First-principles data

gaseous Sn(NMe2)3⁻, singlet, anion of: tris(dimethylamido)tin
functional: ωB97X-D3(BJ)
zero-point energy: 6.594 eV

gaseous SbEtCl2, name: dichloro(ethyl)antimony
functional: ωB97X-D3(BJ)
zero-point energy: 1.857 eV

gaseous PMe2(SMe)⁺, doublet, cation of: (methanethiolato)dimethylphosphine
functional: ωB97X-D3(BJ)
zero-point energy: 3.154 eV

gaseous Ru(CO)4⁺, doublet, cation of: tetracarbonylruthenium
functional: ωB97X-D3(BJ)
zero-point energy: 0.910 eV

gaseous SiFI2⁻, singlet, anion of: fluorodiiodosilyl radical
functional: ωB97X-D3(BJ)
zero-point energy: 0.111 eV

gaseous SiH2(NH2)⁺, singlet, cation of: amidodihydridosilicon
functional: ωB97X-D3(BJ)
zero-point energy: 1.179 eV
lowest harmonic vibrational frequency: 562 cm-1
highest harmonic frequency: 3640 cm-1

gaseous BCl(OEt)⁻, singlet, in loosely held pieces, anion of: chloro(ethoxo)boron
functional: ωB97X-D3(BJ)
zero-point energy: 1.977 eV

gaseous WHF3⁻, doublet, anion of: trifluorohydridotungsten
functional: ωB97X-D3(BJ)
remark: a ground state's spin is unsure
zero-point energy: 0.316 eV
lowest harmonic vibrational frequency: 121 cm-1
highest harmonic frequency: 1771 cm-1

gaseous SbCl2⁺, singlet, cation of: antimony dichloride
functional: ωB97X-D3(BJ)
zero-point energy: 0.066 eV

gaseous GaMe2Cl, name: chlorodimethylgallium
functional: ωB97X-D3(BJ)
zero-point energy: 1.993 eV

gaseous MoF3(NH2)⁻, quartet, anion of: amidotrifluoromolybdenum
functional: ωB97X-D3(BJ)
zero-point energy: 0.818 eV
lowest harmonic vibrational frequency: 28 cm-1
highest harmonic frequency: 3643 cm-1

gaseous SbF2Br, name: bromodifluoroantimony
functional: ωB97X-D3(BJ)
zero-point energy: 0.130 eV

gaseous Ga(OMe)3, name: trimethoxogallium
functional: ωB97X-D3(BJ)
zero-point energy: 3.421 eV

gaseous Ti(tBu)Cl3⁻, doublet, anion of: (tert-butyl)trichlorotitanium
functional: ωB97X-D3(BJ)
zero-point energy: 3.359 eV

gaseous VCl2, name: vanadium dichloride
functional: ωB97X-D3(BJ)
zero-point energy: 0.056 eV

gaseous MoCpCl(CO)⁻, doublet, anion of: carbonylchloro(cyclopentadienyl)molybdenum
functional: ωB97X-D3(BJ)
zero-point energy: 2.568 eV

gaseous V(CF3)Cl3⁺, singlet, cation of: trichloro(trifluoromethyl)vanadium
functional: ωB97X-D3(BJ)
zero-point energy: 0.518 eV
lowest harmonic vibrational frequency: 67 cm-1
highest harmonic frequency: 1271 cm-1

gaseous Nb(OEt)3⁺, doublet, cation of: triethoxoniobium
functional: ωB97X-D3(BJ)
zero-point energy: 5.782 eV

gaseous MoSCl3⁻, triplet, anion of: trichlorosulfidomolybdenum
functional: ωB97X-D3(BJ)
zero-point energy: 0.135 eV
lowest harmonic vibrational frequency: 64 cm-1
highest harmonic frequency: 560 cm-1

gaseous CoMe(CO)⁺, quartet, cation of: carbonyl(methyl)cobalt
functional: ωB97X-D3(BJ)
zero-point energy: 1.133 eV
lowest harmonic vibrational frequency: 75 cm-1
highest harmonic frequency: 3166 cm-1

gaseous WO2(OEt)2⁻, doublet, anion of: diethoxodioxotungsten
functional: ωB97X-D3(BJ)
zero-point energy: 3.979 eV

gaseous V(SH)4⁺, singlet, cation of: tetrakis(sulfanyl)vanadium
functional: ωB97X-D3(BJ)
zero-point energy: 1.043 eV

gaseous SbPhCl2⁺, doublet, cation of: dichloro(phenyl)antimony
functional: ωB97X-D3(BJ)
zero-point energy: 2.543 eV

gaseous CrO2Me2, name: dimethyldioxochromium
functional: ωB97X-D3(BJ)
zero-point energy: 2.149 eV